Simulation summary

At the DD-RSH-CAM level, the Hf_{Ca} defect in calcium difluoride [Fm-3m] shows a shortest Hf–F separation, defect charge -1 of 2.11 Å, a Hf displacement from the ideal lattice site, charge state -1 of 0.45 Å, a shortest Hf–F separation, defect charge -2 of 2.29 Å, a Hf displacement from the ideal lattice site, charge state -2 of 0.38 Å, a shortest Hf–F separation, defect charge -3 of 2.32 Å and a Hf displacement from the ideal lattice site, charge state -3 of 0.33 Å.